Calculated properties

Crystal, Case, Functional, Remark, "Formation energy of a vacancy with respect to O2 at 0 K, without correction [eV]"
short-circuited Ru(0001)/Pca2_1-Hf0.5Zr0.5O2(111)/Ru(0001) heterostructure, "6 cation planes thick, ordered alloy, hcp Ru strained to fit the film, abrupt single-domain model, polarization counted from cubic fluorite, polarized from bottom to top, with one O vacancy in the outermost layer at the top interface, one per 45 Å², neutral cell", LDA on r2SCAN+rVV10 geometries, not checked against measurements, 4.21
a shorted capacitor of polar (Pca21) Hf0.5Zr0.5O2 (001) between Ti-ended TiN(111) electrodes, "8 cation planes thick, ordered alloy, rock-salt TiN strained to fit the film, abrupt single-domain model, polarization counted from cubic fluorite, polarized from bottom to top, with one O vacancy between cation planes 1 and 2 from the bottom, on a site that is fourfold in the bulk, one per 79 Å², neutral cell", RPBE on r2SCAN+rVV10 geometries, not checked against measurements; the film became distorted at an interface, 5.29